Calculated properties

r²SCAN run on SnGe4Se4Te (R3m), +1.5% biaxial strain in the (0001) plane, other dimensions held finished: calculated smallest direct gap = 0.688 eV
HSE run on monoclinic Y6C3Se2S (#12), +1.5% (001) biaxial strain, out-of-plane dimension fixed finished: calculated smallest direct gap = 0.931 eV